Crystal, Space group, Case, Functional, Remark, Result
a-SiO2 surface at a coverage of 4.1 OH/nm², -, "gain peak (mostly the umbrella of CH3 bonded to Si) in the infrared difference spectrum (after less before, reacting groups only, field normal to the surface, 20 cm-1 line width) of the step O-H* + SiMe3Cl → O-SiMe2Cl* + CH4, 1.5 nm² cell", r2SCAN+rVV10, "such values missed their lab check in r2SCAN+rVV10; one small patch, and a learned potential made the glass; the product may have lower forms", harmonic wavenumber 1279 cm-1
wurtzite gallium mononitride, -, "complex formed by an interstitial hydrogen atom and an aluminum atom occupying a gallium lattice site, charge +1, Cs symmetry, local vibrational mode: the 6th highest of 6, in a phonon gap", DFT (r2SCAN), "its lab check passed, but had no case like this", harmonic wavenumber 391 cm-1
H/Si(001)-(2×1) (fully covered apart from the reacting sites), -, "band of the Si-H stretch of SiH bonded to three Si (2 modes per cell) at the reacting site after the step Cl* + H* → HCl(g) (with one atom from each of two neighbouring top atoms that aren't dimerised (SiH-Cl and SiH-H); each site atom also has an outer H), 2.4 nm² cell", DFT (PBEsol), the product may have lower forms, harmonic wavenumber (intensity-weighted mean) 2096 cm-1
Ge(100)-(2×1) with the dangling bond of each dimer atom saturated by H, -, "band of the rock of CH3 bonded to N (the highest in wavenumber of 3 such; one mode per cell) at the reacting site after the step Ge-H* + SiMe3(NMe2) → Ge-NMe2* + SiHMe3, 1.3 nm² cell", DFT (PBEsol), the product may have lower forms, harmonic wavenumber 1206 cm-1
β-Si3N4(0001) with 6.0 NH2/nm² and 6.0 NH/nm², -, "band of the C-H stretch of CH3 bonded to N (the 2nd highest in wavenumber of 4 such; one mode per cell) at the reacting site after the step N-H* + Hf(NEtMe)4 → N-Hf(NEtMe)3* + HNEtMe, 1.5 nm² cell", r2SCAN+rVV10, such values missed their lab check in r2SCAN+rVV10; the product may have lower forms, harmonic wavenumber 3070 cm-1; anharmonic wavenumber (Morse estimate) 2942 cm-1; harmonic wavenumber with D in place of H 2266 cm-1
hydroxylated α-Al2O3(0001) with a bridging OH density of 15.3 nm⁻², -, "band of the symmetric Mo-F stretch of F bonded to Mo (mixed with the bend of OH bonded to two Al; one mode per cell) at the reacting site after the step O-MoF5* + H2O → O-MoF4(OH)* + HF (earlier: MoF6 binds at O-H and loses F as HF), 1.4 nm² cell", r2SCAN+rVV10, "such values missed their lab check in r2SCAN+rVV10; the product may have lower forms; less sure, as it couples to atoms that were held", harmonic wavenumber 630 cm-1
"ZB ZnS(110) at a coverage of 1 H2S per top-layer Zn (2/3 as H2S*, 1/3 as SH* + H*)", -, "band of the S-H stretch of SH2 bonded to Zn (mixed with the S-H stretch of SH bonded to Zn; the highest in wavenumber of 6 such; one mode per cell), 1.2 nm² cell", rev-vdW-DF2, -, harmonic wavenumber 2540 cm-1
"Si0.5Ge0.5(100)-(2×1), with one H on each dimer atom", -, "band of the Si-H stretch of SiH bonded to three Ge (mixed with the Si-H stretch of SiH bonded to two Ge and Si; one mode per cell), 1.2 nm² cell", rev-vdW-DF2, one random arrangement of the alloy, harmonic wavenumber 2081 cm-1
gaseous LuF3, -, name: lutetium trifluoride, ωB97X-D3(BJ), -, harmonic wavenumber (mode 1 of 6 in ascending order) 38 cm-1; harmonic wavenumber (mode 2 of 6 in ascending order) 140 cm-1; harmonic wavenumber (mode 3 of 6 in ascending order) 143 cm-1; harmonic wavenumber (mode 4 of 6 in ascending order) 574 cm-1; harmonic wavenumber (mode 5 of 6 in ascending order) 575 cm-1; harmonic wavenumber (mode 6 of 6 in ascending order) 588 cm-1
gaseous PCl2Br⁺, -, "doublet, cation of: bromodichlorophosphine", ωB97X-D3(BJ), -, harmonic wavenumber (mode 1 of 6 in ascending order) 160 cm-1; harmonic wavenumber (mode 2 of 6 in ascending order) 177 cm-1; harmonic wavenumber (mode 3 of 6 in ascending order) 249 cm-1; harmonic wavenumber (mode 4 of 6 in ascending order) 441 cm-1; harmonic wavenumber (mode 5 of 6 in ascending order) 623 cm-1; harmonic wavenumber (mode 6 of 6 in ascending order) 673 cm-1
"hydroxylated MgO(111), with 13.1 bridging OH per nm²", -, "band of the O-H stretch of weakly hydrogen-bonded OH bonded to three Mg (one mode per cell) at the reacting site after the step O-H* + MoO2Cl2 → O-MoO2Cl* + HCl, 0.9 nm² cell", DFT (PBEsol), such values missed their lab check in r2SCAN+rVV10; the product may have lower forms, harmonic wavenumber 3630 cm-1
(10-10) surface of AlN with one NH2 group bonded to each outermost aluminum and one hydrogen atom to each outermost nitrogen, -, "band of the wag of NH2 bonded to Al and Hf (mixed with the twist of NH2 bonded to Al and Hf; 2 modes per cell) at the reacting site after the step N-H* + Hf(NEtMe)4 → N-Hf(NEtMe)3* + HNEtMe, 0.9 nm² cell", DFT (PBEsol), the product may have lower forms, harmonic wavenumber (intensity-weighted mean) 822 cm-1
hydroxylated (001)-oriented monoclinic HfO2 surface with 7.6 × 10¹⁴ bridging OH/cm², -, "band of the bend of OH bonded to two Hf (the 3rd highest in wavenumber of 3 such; 2 modes per cell) at the reacting site after the step O-H* + SiMe3(NMe2) → O-SiMe3* + HNMe2, 1.1 nm² cell", rev-vdW-DF2, such values missed their lab check in r2SCAN+rVV10; the product may have lower forms, harmonic wavenumber (intensity-weighted mean) 721 cm-1
gaseous TiOF, -, name: fluorooxotitanium, ωB97X-D3(BJ), -, harmonic wavenumber (mode 1 of 3 in ascending order) 170 cm-1; harmonic wavenumber (mode 2 of 3 in ascending order) 631 cm-1; harmonic wavenumber (mode 3 of 3 in ascending order) 1060 cm-1
gaseous GeBr2I⁻, -, "singlet, anion of: dibromoiodogermyl radical", ωB97X-D3(BJ), -, harmonic wavenumber (mode 1 of 6 in ascending order) 69 cm-1; harmonic wavenumber (mode 2 of 6 in ascending order) 74 cm-1; harmonic wavenumber (mode 3 of 6 in ascending order) 99 cm-1; harmonic wavenumber (mode 4 of 6 in ascending order) 206 cm-1; harmonic wavenumber (mode 5 of 6 in ascending order) 235 cm-1; harmonic wavenumber (mode 6 of 6 in ascending order) 253 cm-1
beta-gallium sesquioxide, -, "complex formed by an interstitial hydrogen atom and the oxygen vacancy, charge +1, at a 3-fold site of O, Cs symmetry, local vibrational mode: the only one, mainly a stretch of Ga-H", DFT (r2SCAN), the H fills the vacancy, harmonic wavenumber 1645 cm-1; harmonic wavenumber (D in place of the defect's H) 1173 cm-1
zinc-blende ZnSe, -, "complex formed by an interstitial hydrogen atom and a nitrogen atom occupying a selenium lattice site, charge 0, C3v symmetry, local vibrational mode: the 3rd highest of 4, 2-fold degenerate", HSE06 at r2SCAN's lattice, -, "harmonic wavenumber (64-site cell, one k-point) 522 cm-1"
clean Si0.25Ge0.75(001)-2×1, -, "band of the symmetric Ge-H stretch of GeH3 bonded to Si (one mode per cell) at the reacting site after the step GeH4(g) → GeH3* + H* (at the two atoms of one dimer (bare Si and bare Si)), 2.5 nm² cell", DFT (PBEsol), the product may have lower forms, harmonic wavenumber 2058 cm-1
4H-carborundum, -, "complex formed by an interstitial oxygen atom and an interstitial hydrogen atom, 4H polytype, charge -1, Cs symmetry, local vibrational mode: the 3rd highest of 4", PBEsol at r2SCAN's lattice, the structure may be metastable in r2SCAN, harmonic wavenumber 1287 cm-1
wurtzite zinc monoxide, "P6_3mc, #186", "interstitial nitrogen atom, charge 0, Cs symmetry, local vibrational mode: the 2nd highest of 3, an asymmetric Zn-N-Zn stretch", PBEsol at r2SCAN's lattice, "its lab check passed, but had no case like this", harmonic wavenumber 679 cm-1
Ru(0001) with no preadsorbed species, -, "band of the antisymmetric deformation of CH3 bonded to C (2 modes per cell) at the reacting site after the step EtSH → SEt* + H* (EtSH dissociates at a bond to H), 1.0 nm² cell", DFT (PBEsol), such values missed their lab check in r2SCAN+rVV10; the product may have lower forms, harmonic wavenumber (intensity-weighted mean) 1414 cm-1
gaseous SiBr2I⁻, -, "singlet, anion of: dibromoiodosilyl radical", ωB97X-D3(BJ), -, harmonic wavenumber (mode 1 of 6 in ascending order) 81 cm-1; harmonic wavenumber (mode 2 of 6 in ascending order) 85 cm-1; harmonic wavenumber (mode 3 of 6 in ascending order) 122 cm-1; harmonic wavenumber (mode 4 of 6 in ascending order) 303 cm-1; harmonic wavenumber (mode 5 of 6 in ascending order) 334 cm-1; harmonic wavenumber (mode 6 of 6 in ascending order) 358 cm-1
gaseous Cu(CO), -, name: carbonylcopper, ωB97X-D3(BJ), -, harmonic wavenumber (mode 1 of 3 in ascending order) 186 cm-1; harmonic wavenumber (mode 2 of 3 in ascending order) 278 cm-1; harmonic wavenumber (mode 3 of 3 in ascending order) 2111 cm-1
monoclinic zirconium(IV) oxide, -, "complex formed by an interstitial hydrogen atom and a fluorine atom occupying an oxygen lattice site, charge 0, at a 3-fold site of O, C1 symmetry, local vibrational mode: the 2nd highest of 3", RPBE at r2SCAN's lattice, -, "harmonic wavenumber (72-site cell, one k-point) 1302 cm-1"